OH-terminated α-cristobalite SiO<sub>2</sub>(101) with 4.9 OH nm⁻² as single silanols, reaction Ge-O-H* + ZnEt2 → Ge-O-ZnEt* + C2H6 (next cycle's ligand exchange; following O-H* + GeCl4 → O-GeCl3* + HCl and then O-GeCl3* + H2O → O-GeCl2(OH)* + HCl and then O-GeCl2(OH)* + H2O → O-GeCl(OH)2* + HCl and then O-GeCl(OH)2* + H2O → O-Ge(OH)3* + HCl; the grafted Ge is bonded to one O of the surface), simulation box cross-sectional area: 1.63 nm2 | transition-state theory on HSE06-D3(BJ)//r2SCAN+rVV10 with a ωB97M-V cluster correction (remark: r2SCAN+rVV10 missed its lab check on barriers) | log10 of the rate of crossing the barrier in s⁻¹ (from the gas at 1 Torr, per free site, 100 °C): -1.0 | log10 of the rate of crossing the barrier in s⁻¹ (from the gas at 1 Torr, per free site, 200 °C): -0.7 | log10 of the rate of crossing the barrier in s⁻¹ (from the gas at 1 Torr, per free site, 300 °C): -0.5 | log10 of the rate of crossing the barrier in s⁻¹ (from the gas at 1 Torr, per free site, 400 °C): -0.3 | log10 of the rate constant of crossing the barrier in s⁻¹ (from the adsorbed state, 100 °C): 1.4 | log10 of the rate constant of crossing the barrier in s⁻¹ (from the adsorbed state, 200 °C): 3.7